VNiI2F (space group C2/m, No. 12)
functional: MACE-MPA-0 (machine-learned potential)
remark: doubtful: it relaxed to a cell whose proportions differ from the given one's by over 8%
bulk modulus: 38 GPa

lithium niobium oxide Li2NbO2 (space group C2/m, No. 12)
functional: PBEsol
density: 5.219 g/cm³
mean distance to the nearest neighbour: 1.908 Å
lattice constant a: 5.101 Å
lattice constant b: 2.945 Å
lattice constant c: 5.878 Å
β of the conventional cell: 90.07 °

nickel indium vanadium oxide Ni2InVO6 (space group R3, No. 146)
functional: PBE+U
volume: 10.9 Å³/atom

CaMnSSe (space group Cm, No. 8), -1.6% axial strain in the [100] direction
functional: PBE
largest spin moment on one atom: 4.645 μB